Compound, Space group, Functional, Computed Eg^dir [eV]
rhombohedral Zn2Cd3S4Te, "R3m, rhombohedral", HSE06, 1.159